First-principles data

Task: estimate the hybrid DFT (HSE06) result for a 2D form of ordered Sn0.5Ge0.5Te.
Answer: calculated electronic band gap 0.7 eV

Q: What does DFT (LDA) give for Al1 Fe3 Ge1 Si1 (P4/mmm) (1/1 SL)?
A: The calculated electronic band gap is 0.0 eV.

Task: estimate the BLYP result for Fe3 Hf2 Mn1 Zr2 (P4mm) (2/2 SL).
Answer: calculated electronic band gap 0.0 eV

Task: estimate the DFT-PBEsol result for Th2CuAgAsPO2 (Pm) (2 + 2 superlattice).
Answer: calculated electronic band gap 0.0 eV